Computed values

KCaVO4 (P21/c) by DFT-HSE06 => E_f -2.7 eV atom⁻¹
Cs4Te3SeS2 (Pm, No. 6) by r2SCAN+rVV10 => crystal density 4.67 g/cm³, formation energy with respect to competing phases 31 meV per atom, cohesive energy 2.93 eV atom⁻¹
BaPbBiAsF4 (P3m1) by rev-vdW-DF2 => cell volume per atom 23 A^3/atom
MgTe2 (Pnnm), temperature: 300 by DFT-HSE06 => BTE-calculated κ_latt in the direction of easiest heat flow at room temperature (DFT-HSE06) 5.02 W/(m·K), average lattice thermal conductivity without isotope scattering at room temperature from the Boltzmann transport equation using HSE06 3.85 W/(m·K), Γ_4ph/Γ_total of heat-carrying modes (300 K, BTE, HSE06) 15.6 %, phonon mean free path at 50% cumulative lattice thermal conductivity at room temperature (BTE, HSE06) 21.2 nm, lattice thermal conductivity κa at room temperature (Boltzmann transport, HSE06 hybrid functional) 3.23 W/(m·K), lattice thermal conductivity along the b axis at room temperature from the Boltzmann transport equation with HSE06 2.91 W/(m·K)
Ag3CuZnBeSi2Se7S (P1, No. 1) by HSE06 with spin-orbit coupling, on the junction's k-mesh => calculated band gap of the junction material with spin-orbit coupling 2.22 eV
RbAuAl2Te4 (rubidium gold aluminum telluride) (C2/c, No. 15), temperature: 300, mass of: Rb, mass: 39.1 by Boltzmann equation in PET-MAD, on a structure that the potential relaxed and DFT didn't, with Rb's mass set to 39.1 => average lattice thermal conductivity at room temperature from the Boltzmann transport equation (machine-learned potential, mass of one element changed) 0.26 W/(m·K), lattice thermal conductivity along the most conductive direction at room temperature from the Boltzmann transport equation (machine-learned potential, atomic mass of one element changed) 0.32 W/(m·K), lowest directional κL at room temperature from the phonon Boltzmann transport equation using a machine-learning interatomic potential, with one element's mass modified 0.22 W/(m·K), lattice thermal conductivity anisotropy ratio κ_max/κ_min at room temperature (BTE, machine-learned potential, one element's mass changed) 1.44, isotopically pure κ_lat at room temperature (orientational average, phonon BTE, machine-learned force field, mass substitution on one element) 0.26 W/(m·K), mean frequency-normalised phonon broadening at room temperature from Boltzmann transport using an ML force field with one element's atomic mass artificially changed 4.17 %
Ti3ReO8 (titanium rhenium oxide) (P2/m, No. 10) by DFT-r2SCAN => cell volume per atom 11 A^3/atom
ScZr2C3 (scandium zirconium carbide) (C2/m, No. 12) by DFT-r2SCAN => r2SCAN square-wire resistivity ρ (w = 8 nm, T = 300 K, any SOC correction included) 91.3 μΩ-cm, Drude momentum relaxation time of electrons at room temperature in r2SCAN, with any spin-orbit coupling correction included 9.6 fs, r2SCAN Ziman electron-phonon resistivity at 77 K, SOC-corrected where applicable 6.96 μΩ-cm, bare plasma frequency from the r2SCAN functional, after any correction for spin-orbit effects 2.50 eV, phonon-limited temperature coefficient of resistivity α (300 K) 0.445 % per K, ρ_max/ρ_min over directions (r2SCAN, SOC-corrected where applicable) 2.30
HgZnAsBr (Pna21, No. 33) by r2SCAN+rVV10 => calculated minimum vertical gap between the valence and conduction bands 2.07 eV
delta-titanium hydride, (110) surface plane by DFT-r2SCAN => WF 3.7 eV
ZnGa2GeP4 (I-4), start: r²SCAN by G0W0@r2SCAN => lowest direct Eg^QP (G0W0 from r2SCAN) 1.98 eV, G₀W₀/r²SCAN gap difference Eg(direct) − Eg(fundamental) 0.19 eV
K2F (potassium fluoride) (P-3m1, No. 164), (01-12) surface plane by DFT-r2SCAN => WF 2.1 eV
CoPt2RhO5 (cobalt platinum rhodium oxide) (Imm2, No. 44), gap: HSE06, wavelength: 365, period: 100, width: 30, height: 150 by Meep, on r2SCAN+U => wire-grid extinction ratio (ER) at λ = 365 nm 11.8 dB, wire-grid transmittance T at λ = 365 nm 68 %
ScSnP2 (R-3m), (0001) surface by DFT-r2SCAN => surface energy 0.4 J/m^2
HfSnS3 (P21/c) by HSE06, on the structure from r2SCAN+rVV10 => ion-clamped dielectric constant from the HSE06 hybrid functional 8.77
Ga4Sb3Se4 (P312, No. 149) by r2SCAN+rVV10 => calculated minimum vertical gap between the valence and conduction bands 0.69 eV
Ca2Ga2O5 (calcium gallium oxide) (Ima2, No. 46) by DFT-r2SCAN => crystal density 4.58 g/cm³, formation energy with respect to competing phases 9 meV per atom, cohesive energy 5.30 eV atom⁻¹
CdGeN2 (cadmium germanium nitride) (Pna21, No. 33) by DFT-r2SCAN => bulk elastic modulus 163 GPa
GaV4N3 (gallium vanadium nitride) (P63/mmc, No. 194) by DFT-r2SCAN => crystal density 6.65 g/cm³, cohesive energy 5.51 eV atom⁻¹, DOS at EF 0.504 per eV per atom
Mg2ZnS3 (magnesium zinc sulfide) (Imm2, No. 44) by r2SCAN, averaged at 300 K, over all directions => ⟨mh*⟩ 1.28 m_e
CsTaI6 (cesium tantalum iodide) (C2/c, No. 15), (11-1) surface plane by r2SCAN+rVV10 => surface energy 0.2 J/m^2
Ir2Si3S3 (R-3) by r2SCAN+rVV10 => G-modulus 95 GPa, Young's modulus (Y) 235 GPa
CsAuP (cesium gold phosphide) (Cmce, No. 64) by DFT-HSE06 => calculated minimum vertical gap between the valence and conduction bands 1.97 eV, calculated band gap with SOC 1.37 eV
PdPo7O16 (C2, No. 5) by DFT-r2SCAN => G-modulus 52 GPa, Young's modulus (Y) 124 GPa